DFT results

At the DFT-PBEsol level, Ti$_{2}$Ni$_{3}$Cu$_{3}$ (10$\bar{1}$0) (R32) (thickness t = 9.8 Å) shows a surface energy σ of 2.32 J/m2.

At the DFT-r2SCAN level, Nb$_{4}$Ni (010) (Fmmm) (thickness t = 8.6 Å) shows a surface energy σ of 2.23 J/m2.